According to r2SCAN meta-GGA, the (101) surface of La2Cu2Ga (P4/mbm) (7.0 Å film) has a density of electronic states g(E) within roughly 0.2 eV on either side of the Fermi level of 0.711 states/eV per atom.
At the BLYP level, SrCaInN (Cmcm) shows a density of electronic states g(E) within roughly 0.2 eV on either side of the Fermi level of 0.329 states/eV per atom.